Computed values

[r²SCAN on HSE06 geometries] 4H-SiC (P63mc), Si on C's site next to interstitial O, 4H polytype, charge -1, spin 1/2, on the hexagonal site of C, about Cs symmetry, nucleus: Si with 4 C at 1.88 to 1.89 Å, 4.89 Å from the atom with the most spin (remark: this charge is never the stable one): net spin on the atom (in its Voronoi cell) = 0.018 electrons
[PBEsol on HSE06 geometries] monoclinic HfO2 (P21/c), sulfur substituting for oxygen adjacent to a vacant oxygen site, charge +1, spin 1/2, on the O site with 3 Hf at a mean 2.08 Å and the O site with 3 Hf at a mean 2.08 Å, about C1 symmetry, nucleus: Hf with 6 O at 2.03 to 2.24 Å and 1 S at 3.24 Å, 3.43 Å from the atom with the most spin: net spin on the atom (in its Voronoi cell) = 0.204 electrons